Calculated properties

r²SCAN gives a (10-10) slab of MgYSc2Zn4 (space group R-3m) (t_film = 4.1 Å) an average DOS within approximately ±0.2 eV of the Fermi level of 0.898 states/eV per atom.

PBEsol gives SnSe3 (space group P21/m) a heat of formation of -0.17 eV/atom.

PBEsol gives the (010) surface of MgBe2Se3 (space group Cc) (11.5 Å film) a calculated energy band gap of 2.70 eV.

r2SCAN+SOC predicts that a (001) slab of TiTa2W8 (space group C2/m) (t_film = 13.7 Å) has a surface energy σ of 3.78 J m-2.